Calculated properties

When Pb2W [P6222] (in the WSn2 lattice) is calculated with PW91, the calculated bandgap energy is 0.0 eV.
We ran PBE on Mn3S2Se [I-4m2] (antiferromagnetic order between adjacent (100) planes) and found that its cell volume per atom is 22 A^3/atom.
When AgAl2Cu [P-6m2] (ε_biax = -1.5% in the (0001) plane) is calculated with PBEsol, the lattice parameter a is 2.807 Å, the c-axis length is 8.463 Å, the density is 6.481 g cm⁻³, the mean distance to the closest neighbouring atom is 2.609 Å, the minimum distance from Ag to its nearest neighbors is 2.781 Å and the longest Ag bond length in the first coordination shell is 2.807 Å.
When a 2D slab of FeMnP2Se6 is calculated with optB86b-vdW, the magnetic moment is 0.7 μB/atom.